compound; symmetry; functional; d_avg (O site to first-shell neighbours) [angstrom]
Ba2Cu2Cd2O5; C2/m; HSE06; 2.153